{"formula": "V2N", "sg": "P-31m", "case": "dissolved Ca, rich limits set by the pure elements or spontaneous vacancies, ignoring other compounds", "xc": "r²SCAN", "remark": "this method missed its lab check", "equilibrium activation energy for diffusion by the V vacancy mechanism, relative to its most stable site (V-rich limit) [eV]": 4.87, "activation energy for V-vacancy-mediated diffusion at equilibrium under N-rich conditions, referenced to the most stable site [eV]": 3.22}